## ZnO (P63mc), wurtzite structure, in tension along [10-11], other stresses relaxed
DFT (r2SCAN) results
length of the most stretched Zn–O bond at 0% tensile strain: 1.973 angstrom
length of the most stretched Zn–O bond at 1% tensile strain: 1.975 angstrom
length of the most stretched Zn–O bond at 2.5% tensile strain: 1.978 angstrom
length of the most stretched Zn–O bond at 5% tensile strain: 1.986 angstrom
length of the most stretched Zn–O bond at 7.5% tensile strain: 1.999 angstrom
length of the most stretched Zn–O bond at 10% tensile strain: 2.015 angstrom